Computed values

At the RPBE//rev-vdW-DF2 level, TaF(ads) → Ta(ads) + F(ads) on Al<sub>3</sub>Ta(110) (Al termination) with 8.6 F nm⁻² preadsorbed (surface cell area 1.4 nm²) (remark: the barrier may be too high, as the path starts above the reactants' lowest state; the saddle has no imaginary mode on a rigid slab; the surface itself rearranges; the layer rearranges into a higher form than its reference, and a lower one may exist) shows an energy of the transition state less that on the clean surface, both relative to the gas of 2.59 eV.
According to rev-vdW-DF2, the surface step Si<sub>2</sub>Cl<sub>6</sub>* → SiCl<sub>2</sub>SiCl<sub>3</sub>* + Cl* on the Ni termination of δ-Ni<sub>2</sub>Si(100) (cell axes b < a < c) covered beforehand with 3.8 CO per nm² (surface cell area 1.05 nm²) (remark: this method missed its lab check on clean surfaces' barriers; the layer rearranges into a higher form than its reference, and a lower one may exist; DFT didn't follow the whole path; it binds differently on the clean surface; the clean surface's value is doubtful) has an energy of the transition state less that on the clean surface, both relative to the gas of 0.61 eV.
At the r2SCAN+rVV10//rev-vdW-DF2 level, the reaction chd* → cyclo[CH2CHCHCHCHCH]* + H* on Ru(0001) precovered with 1.3 PhEt per nm² (1.59 nm² cell, PhEt: ethylbenzene, chd: 1,3-cyclohexadiene) (remark: the same calculation in rev-vdW-DF2 missed its lab check on clean surfaces' barriers; the clean surface's cell may differ in width; the top lies below the separated reactants or products) shows an energy of the transition state less that on the clean surface, both relative to the gas of 0.48 eV.
According to optB88-vdW//rev-vdW-DF2, the reaction MoH2Cp2* → MoH2(Cp)* + (Cp)* on Si-terminated tetragonal MoSi2(112) precovered with 6.1 Cl per nm² (surface cell area 1.65 nm²) (remark: the same calculation in rev-vdW-DF2 missed its lab check on clean surfaces' barriers; the surface itself rearranges; the layer rearranges into a higher form than its reference, and a lower one may exist; the search may have missed a lower arrangement of the layer; may include a further rebuilding of the surface; DFT didn't follow the whole path; it binds differently on the clean surface; the clean surface's value is doubtful) has an energy of the transition state less that on the clean surface, both relative to the gas of 1.78 eV.